Computed values

Compound & Space group & System & Method & Remark & Energy of substitution [eV] \\
\hline
K$_{3}$CrO$_{8}$ & I-42m & Cs atom occupying a K lattice site (12-fold site), 1 in every 6 substituted & r2SCAN+rVV10 & - & 0.27 \\
InPO4 & I41/amd & Cd substituting for In, 1 in 6 & r2SCAN+D3(BJ)-ATM & doubtful: it includes the strain energy of another functional's geometry & 3.39 \\
Bi$_{3}$AsS$_{3}$ & P2$_{1}$/m & Ge atom occupying an As lattice site, 1 in every 4 substituted & SCAN+rVV10 & doubtful: it includes the strain energy of another functional's geometry & 1.05 \\
SrMgAl4 & P-3m1 & Cd substituting for Mg, 1 in 9 & hybrid DFT (HSE06) & doubtful & 0.42 \\
Cr$_{5}$Ge$_{3}$C & P6$_{3}$/mcm & Co atom occupying a Cr lattice site (8-fold site), 1 in every 20 substituted & SevenNet-l3i5 (machine-learned potential) & - & -0.46 \\
TiVO$_{4}$ & I4$_{1}$md & F atom occupying an O lattice site (next to 1 Ti and 2 V), 1 in every 24 substituted & DFT (PBEsol) & - & -0.76 \\
Ag$_{4}$Al$_{3}$ & I4mm & Si atom occupying an Al lattice site (site 1 of 3), 1 in every 15 substituted & DFT (PBEsol) & - & 0.47 \\
stannite-type Cu$_{2}$ZnGeSe$_{4}$ & - & Sb atom occupying a Zn lattice site, 1 in every 4 substituted & vdW-DF2 & - & 1.86 \\
Fe$_{3}$O$_{4}$ & Amm2 & B atom occupying a Fe lattice site (site 1 of 2), 1 in every 18 substituted & DFT (PBEsol) & doubtful: it relaxed to a cell whose proportions differ from the given one's by over 8% & -0.11 \\
ZrPt6Sn & P4/mmm & Si substituting for Sn, 1 in 4 & DFT (PBEsol) & - & 0.30 \\
BeCdGe$_{2}$P$_{4}$ & I-4 & Ag atom occupying a Cd lattice site, 1 in every 5 substituted & hybrid DFT (HSE06) & doubtful: it includes the strain energy of another functional's geometry & 1.47 \\
Ca$_{6}$YSe$_{8}$ & I4/mmm & Ta atom occupying a Ca lattice site, 1 in every 12 substituted & rev-vdW-DF2 & doubtful: it includes the strain energy of another functional's geometry & 2.32 \\
BaPdZnSb$_{2}$ & Cmme & Pb atom occupying a Sb lattice site (4-fold site), 1 in every 12 substituted & DFT (PBEsol) & - & 0.54 \\
monoclinic La8RuIrPt2 & No. 10 & Ga_Pt defect, substitution level 1/8 & DFT (PBEsol) & - & 1.99 \\
Ag9Cu3Sn4 & Pm & Pb substituting for Sn (site 4 of 4), 1 in 8 & PET-OMAD-S (machine-learned potential) & - & 0.55 \\
Ca$_{3}$GaO & Pm-3m & Cd atom occupying a Ga lattice site, 1 in every 8 substituted & hybrid DFT (HSE06) & doubtful & 0.81 \\
MgZnGa$_{6}$ & P4/mmm & Sn atom occupying a Ga lattice site (next to 8 Ga, 2 Mg and 2 Zn), 1 in every 24 substituted & r2SCAN+rVV10 & doubtful & 0.30 \\
CsYZnTe$_{3}$ & Cmcm & Ca atom occupying an Y lattice site, 1 in every 6 substituted & MACE-MPA-0+D3(BJ) (machine-learned potential) & - & 0.44 \\
Ruddlesden-Popper Ba2SnO4 & I4/mmm & Sc substituting for Ba, 1 in 10 & hybrid DFT (HSE06) & doubtful: it includes the strain energy of another functional's geometry & 1.22 \\
Ca$_{5}$Au$_{2}$ & P-1 & Hf atom occupying a Ca lattice site (3-fold site), 1 in every 20 substituted & r2SCAN+SOC & doubtful: it includes the strain energy of another functional's geometry & 1.56 \\
Zr$_{4}$GaAl & P4/mcc & Pb atom occupying a Ga lattice site, 1 in every 4 substituted & SCAN+rVV10 & doubtful: it includes the strain energy of another functional's geometry & 0.51 \\
L12 NbRu$_{3}$ & - & Gd atom occupying a Nb lattice site, 1 in every 8 substituted & DFT (PBEsol) & doubtful & 1.49 \\
Na3InCl6 & R-3 & Br substituting for Cl, 1 in 18 & hybrid DFT (HSE06) & - & 0.36 \\
InP & - & Hf atom occupying an In lattice site, 1 in every 16 substituted & DFT (LDA) & doubtful: it includes the strain energy of another functional's geometry & 0.33 \\